DFT results

Compound & Symmetry & Case & Functional & Result \\
\hline
VLaGeN & P4/nmm, tetragonal & - & PBEsol & atomic volume 16.4 Å³/atom \\
Y2Hf3ScRh6 & I4mm & - & PET-OMat-S (machine-learned potential) & isotropic shear modulus μ (Hill approximation) 45.81 GPa; E$_{VRH}$ 123.6 GPa; second-order elastic constant C$_{11}$ 203.1 GPa; second-order elastic constant C$_{12}$ 104.2 GPa; second-order elastic constant C$_{13}$ 104.5 GPa; second-order elastic constant C$_{33}$ 199.1 GPa \\
TiZrO$_4$ & P2/c, monoclinic & - & PBEsol & atomic volume 10.4 Å³/atom \\
Pb$_3$MgSe$_2$Te$_2$ & R3m, rhombohedral & ε$_{biax}$ = -2% in the (10-10) plane & PBEsol & atomic volume 28.3 Å³/atom \\
CoMn$_2$S$_2$O$_4$ & Cm, monoclinic & under uniaxial strain of +1.6% in the [010] direction, other dimensions fixed & r2SCAN+rVV10 & N(E) within ~0.2 eV of E$_F$ 0.264 states/eV per atom; spin polarisation of the electronic states near the Fermi level -28.74 %; max. atomic spin moment m$_s$ 2.771 μ_B; strain energy 1.965 meV per atom; axial stress under uniaxial loading (tensile positive) 2.501 GPa \\
In$_2$Sb$_4$O$_8$BrCl & I4/mmm, tetragonal & - & HSE06 & calculated smallest direct gap 2.606 eV; reciprocal of the direction-averaged inverse hole effective mass 0.692 m₀ \\
CaSrF$_4$ & P4/mmm, tetragonal & - & PET-OMAD-S (machine-learned potential) & atomic volume 14.6 Å³/atom \\
Ag$_4$Au & I4/m, tetragonal & - & LDA & N(E) within ~0.2 eV of E$_F$ 0.267 states/eV per atom; isotropic shear modulus μ (Hill approximation) 40.29 GPa; E$_{VRH}$ 111.4 GPa; second-order elastic constant C$_{11}$ 203.8 GPa; second-order elastic constant C$_{12}$ 130.3 GPa; second-order elastic constant C$_{13}$ 142.9 GPa \\
C$_{10}$H$_8$N$_2$S$_2$ & P2$_1$/c, monoclinic & 1 GPa & LC-ωPBE & calculated electronic band gap 8.38 eV \\
F & Fmmm, orthorhombic & 2 GPa & r2SCAN+rVV10 & effective mass of electrons 1.44 m₀ \\
IrCe$_2$Ge & P2$_1$/m, monoclinic & - & PBEsol & average distance from the Ce site to its 7 nearest neighbors 3.024 Å \\
SnGe & C2/m, monoclinic & ε$_{biax}$ = +0.8% in the (001) plane & GFN1-xTB (tight binding) & atomic volume 28.4 Å³/atom \\